Computed values

Within CCSD(T) at the basis limit, H3Si-OH (g) is found to have a silicon–oxygen bond energy of 5.320 eV, a F-atom reaction energy of -1.211 eV and an energy of reaction with the CF radical of -2.237 eV. a Σ9(221) grain boundary in Ir with substitutional Cl at the tight site was studied in r2SCAN (our DFT code, on a learned potential's structure, mesh ang: 32), where its grain boundary segregation energy per defect equals -1.93 eV and its grain boundary formation energy equals -0.0900 J/m^2. Within a tunnelling model on HSE06 with spin–orbit coupling, substitutional B on Si site 1 of plane 3, with 4 Si nearest neighbors, in sample 1 of an amorphous Ni0.50Si0.50 contact to Si is found to have a log10 of the specific contact resistivity in Ω·cm² of -9.26. Within LDA (VASP, on a learned potential's structure, mesh ang: 45), the Ru bicrystal boundary on (10-12) is found to have a grain boundary formation energy of 1.08 J/m^2. Within LDA (Quantum ESPRESSO, on a learned potential's structure), the S-doped Ru (10-14) GB (interstitial site 1) is found to have a grain boundary segregation energy per defect of -2.71 eV and a grain boundary formation energy of 0.45 J/m^2. F hopping along Si¹⁺-O-Si⁴⁺ at a Si(110)/SiO2 interface, model C (across 10: Si-O-Si 135°) with charge -1 was studied in PET-MAD (a learned potential), where its migration energy barrier equals 2.85 eV. Within HSE06 (VASP, on relaxed structures, arrangements: 3), N diffusing via the O-Si⁴⁺-O path in amorphous SiO2 at a strain of +4.5% (model A, site 59, Si-O-Si bond angles of 133° and 174°) is found to have a reaction energy of the hop of 1.16 eV. C migration along the Si⁰–Si²⁺–O path at the Si(001)/SiO2 interface (model B, entry 38, Si–Si bond length 2.33 Å, Si–O–Si bond angle 147°) was studied in r2SCAN (CP2K, relaxed, arrangements: 3, force limit: 0.025, mesh basis: TZV2P, test path: True), where its migration energy barrier equals 2.58 eV. Sb for Si in plane 2 (site 4, with 4 Si as neighbours) at a contact of amorphous Mo0.33Si0.67 on Si, sample 2 was studied in HSE06 (our DFT code, unrelaxed, k points: 2, spin orbit: False), where its E_seg (bulk → site) equals -0.86 eV and its ΔΦBn equals -0.509 eV. the insertion GeH(OH) + H3Si–NH2 → H3Si–GeH(OH)–NH2 was studied in MP2 (Psi4), where its prereactive complex binding energy equals 54.52 kJ/mol. Na migration in the +1 charge state along O-Si⁴⁺-O at the Si(001)/SiO2 interface under -1.5% strain (model B, around site 15, Si-O-Si angles 143° and 135°) was studied in r2SCAN (VASP, relaxed, arrangements: 3, test path: True), where its migration energy barrier equals 0.0500 eV. Within BEEF-vdW (VASP, free layers: 2, k points: 12, layers: 4), chemisorbed O on 1 ML Ni/Pd(111) strained by -1.5% is found to have an O adsorption energy at 1/4 ML coverage of -2.63 eV and a frequency of the oxygen vibration normal to the surface at 1/4 ML coverage of 365 cm^-1. Within kinetic Monte Carlo on r2SCAN (VASP), chemisorbed O on 1 ML Pd/Pt(111) after dosing 3 L of O2 at 350 K is found to have a Θ(O) of 0.06 ML. Within PET-MAD (a learned potential), Sb migration along the Si⁰–Si²⁺–O path at the Si(110)/SiO2 interface (model A, entry 66, Si–Si distance 2.34 Å, Si–O–Si angle 151°) is found to have a migration energy barrier of 1.06 eV. the In_Si defect coordinated to 3 Ge and 1 Si at site 1 in plane 3 of Si0.5Ge0.5/a-Ti0.33(Si,Ge)0.67 junction sample 4 was studied in r2SCAN (our DFT code, on VASP's structure, spin orbit: False), where its E_seg (bulk → site) equals -0.41 eV and its ΔΦBn equals 0.361 eV. Within HSE06 with spin–orbit coupling, In-doped a-Ti0.50Si0.50/Si contact sample 7 (dopant on Si site 2, layer 2, coordination: 1 Ti + 4 Si) is found to have an E_seg (bulk → site) of -1.41 eV and a ΔΦBn of 0.064 eV. chemisorbed O on 1 ML Cu/Ir(111) strained by -2% was studied in HSE06 (VASP, free layers: 2, k points: 12, layers: 4), where its O adsorption energy at 1/4 ML coverage equals -1.52 eV and its Φ(1/4 ML) − Φ(clean) equals 1.16 eV. Within HSE06 (our DFT code, free layers: 2, k points: 12, layers: 4), oxygen on the (111) face of aluminum with a layer of magnesium just beneath the top atomic layer (remark: a layer is far from its own lattice) is found to have an O adsorption energy at 1/4 ML coverage of -4.30 eV and a Φ(1/4 ML) − Φ(clean) of -0.01 eV. Within r2SCAN (VASP, relaxed), C-doped a-Ti0.50Si0.50/Si contact sample 4 (dopant on Si site 3, layer 1, coordination: 2 Ti + 3 Si) is found to have an E_seg (bulk → site) of -0.6 eV, a ΔΦBn of -0.031 eV and an excess volume introduced by the dopant of -19.4 Å^3. the interfacial Si hop via Si⁰-Si²⁺-O in Si(110)/SiO2 (model H, entry #9, 2.36 Å Si-Si bond, 122° Si-O-Si angle) was studied in r2SCAN (VASP, relaxed, arrangements: 3, mesh: 4), where its formation energy (reference: atom in c-Si) equals 2.81 eV. Within hybrid DFT (HSE06), S diffusion along Si³⁺–O–Si⁴⁺ at the Si(111)/SiO2 interface (model E, across site 45, Si–O–Si bond angle 151°) is found to have a formation energy (reference: atom in c-Si) of 1.13 eV, a reaction energy of the hop of 0.580 eV and a migration energy barrier of 1.06 eV. Within the mean of r2SCAN and BEEF-vdW, oxygen on Tc(0001) at +1% strain is found to have an O adsorption energy at 1/4 ML coverage of -3.67 eV, a ΔE_ads(O, 1/4 → 1/2 ML) of -3.42 eV, an O adsorption energy (θ = 1/2 → 1 ML) of -2.82 eV, a Φ(1/4 ML) − Φ(clean) of 0.30 eV, a frequency of the oxygen vibration normal to the surface at 1/4 ML coverage of 502 cm^-1 and an energy change ΔE for reversing the order of the top two layers beneath an oxygen adlayer of 0.00 eV atom⁻¹. Within DFT (r2SCAN), Al for Si in plane 4 (site 1, with 2 Ge and 2 Si as neighbours) at a contact of amorphous Ti0.50(Si,Ge)0.50 on Si0.5Ge0.5, sample 14 is found to have an excess volume introduced by the dopant of 2.22 Å^3, a post-dopant-removal residual energy of 0.00037 eV and an unrecovered volume change after removing the dopant (magnitude) of 0.14 Å^3. Within r2SCAN (our DFT code, on a learned potential's structure, lead ang: 28, mesh ang: 28, transmission mesh ang: 180), a (10-14) grain boundary in Ru with C in hole 1 is found to have a specific GB resistivity γ of 0.661 fΩ m².